CsFe2As2 (I4/mmm) by PET-OMat-S (machine-learned potential) → bulk modulus 32 GPa
tetragonal ZnY2GeN4 (I-42m, #121) by PBEsol → shear modulus (Hill average) 28.91 GPa, Young's modulus (Hill average) 80.61 GPa, elastic constant C11 158.0 GPa, elastic constant C12 112.7 GPa, elastic constant C13 111.9 GPa
tetragonal indium vanadate (InVO4) (I41/a, #88) by B1WC → calculated band gap 3.03 eV
orthorhombic VRhCoPd (Pmmm, #47) by LDA → volume 12.4 Å³ per atom
hexagonal Sc6PtTe2 (P-62m, #189) by PBEsol → elastic constant C33 120.0 GPa, elastic constant C44 56.61 GPa, Poisson's ratio (Hill average) 0.332, longitudinal speed of sound in a polycrystal 4.492 km/s, transverse speed of sound in a polycrystal 2.252 km/s, elastic Debye temperature 270.6 K
Sr4Al2Ge2AsP (Pm) by PBEsol (remark: doubtful) → extinction coefficient at 589 nm 2.260
tetragonal SrCu2Se4 (I41/a, #88) by r2SCAN → formation energy -0.69 eV per atom
trigonal Cd6SSeTe4 (P3m1, #156) by PBE0 → calculated band gap 1.68 eV